Calculated properties

[LDA+SOC] MgB7 (Imma), Hg substituting for B (site 1 of 5), 1 in 28: substitution energy = 6.88 eV